DFT results

We ran DFT-r2SCAN on the tetragonal In$_2$GeTe(110) surface (I$\bar{4}$2d) and found that its surface energy is 0.45 J/m2.
When the cubic InN(110) surface is calculated with DFT-r2SCAN, the surface energy is 1.53 J/m2.
We ran DFT-r2SCAN on a (001)-oriented surface of tetragonal AcAl$_{12}$ intermetallic (I4/mmm) and found that its surface energy is 0.94 J/m2.
We ran DFT-r2SCAN on the orthorhombic Mo$_3$Lu$_2$O$_{12}$(100) surface and found that its surface energy is 0.40 J/m2.
When a (111)-oriented surface of tetragonal Ta$_2$PtBe$_2$ intermetallic (P4/mbm) is calculated with DFT-r2SCAN, the surface energy is 2.94 J/m2.
When the (1-10) surface of Zn8Ge4Si4P15N (P1) is calculated with DFT-r2SCAN (remark: may be polar), the surface energy is 1.01 J/m2.
We ran DFT-r2SCAN on the β-NiMn(211) surface and found that its surface energy is 2.30 J/m2.
We ran DFT-r2SCAN on the cubic ordered Ba$_{0.125}$Ca$_{0.875}$F$_2$(111) surface (Fm$\bar{3}$m) and found that its surface energy is 0.43 J/m2.
When the (113) surface of Sc3PtGe3 (C2/m) is calculated with DFT-r2SCAN, the surface energy is 1.27 J/m2.
When the trigonal calcium uranium oxide CaU$_2$O$_6$(01$\bar{1}$1) surface (P$\bar{3}$m1) is calculated with DFT-r2SCAN, the surface energy is 0.67 J/m2.
When the (112) surface of Ag2BiO3 (Pnn2) is calculated with DFT-r2SCAN (remark: may be polar), the surface energy is 0.66 J/m2.
We ran DFT-r2SCAN on a (061)-oriented surface of orthorhombic Zr$_2$Zn$_2$Al intermetallic (Cmmm) and found that its surface energy is 1.83 J/m2.
We ran DFT-r2SCAN on a (100)-oriented surface of orthorhombic La$_6$MgCo$_2$ intermetallic (Immm) (no spin) and found that its surface energy is 0.78 J/m2.
When the hexagonal aluminum titanium vanadium nitride AlTi$_2$V$_2$N$_3$(10$\bar{1}$0) surface (P6$_3$/mmc) is calculated with DFT-r2SCAN, the surface energy is 1.83 J/m2.
When the α-N$_2$O$_4$(321) surface is calculated with r²SCAN+rVV10, the surface energy is 0.16 J/m2.
We ran DFT-r2SCAN on a (10$\bar{1}$4)-oriented surface of rhombohedral Y$_7$Pd$_8$PtBi$_8$ intermetallic (R3m) and found that its surface energy is 0.97 J/m2.
We ran DFT-r2SCAN on a (230)-oriented surface of orthorhombic YMg$_4$Cu intermetallic (Cmmm) and found that its surface energy is 1.01 J/m2.
When the (10-13) surface of CdPdAs4O12 (P-31m) is calculated with DFT-r2SCAN, the surface energy is 1.01 J/m2.
We ran DFT-r2SCAN on the orthorhombic molybdenum ruthenium phosphide MoRu$_3$P$_2$(120) surface (Pmn2$_1$) and found that its surface energy is 2.15 J/m2.
When the (021) surface of YRhO3 (Pnma) is calculated with r²SCAN+rVV10, the surface energy is 2.25 J/m2.
When the orthorhombic CdSiN$_2$(120) surface (Pmc2$_1$) is calculated with DFT-r2SCAN, the surface energy is 1.43 J/m2.
When the monoclinic Hg$_7$PbCs$_{16}$I$_8$Br$_{24}$(010) surface (Cm) is calculated with DFT-r2SCAN (remark: perhaps lowered by a distortion), the surface energy is 0.25 J/m2.
We ran DFT-r2SCAN on the (101) surface of NdCoAsH (P4/nmm) and found that its surface energy is 1.19 J/m2.
When the triclinic LiSr$_3$Zr$_4$As$_8$O$_{32}$(111) surface (P1) is calculated with DFT-r2SCAN (remark: may be polar), the surface energy is 0.53 J/m2.